{"compound": "F at a Σ = 13 (431)[-111] symmetric tilt GB in face-centred cubic Cu", "system": "one segregated atom for every 0.98 nm² of boundary", "method": "DFT-r2SCAN", "remark": "this method missed its lab check", "segregation energy from a substitutional site in bulk Cu (negative if bound) (most stable site) [eV]": -1.35}